Simulation summary

Experimentally, bulk CrSi (P213) has a band gap of 0 eV (metallic, no gap). At the PBE level, the (001) surface of cubic chromium monosilicide in #198 (9.2 Å slab) (remark: doubtful) shows a calculated electronic band gap of 0.00 eV.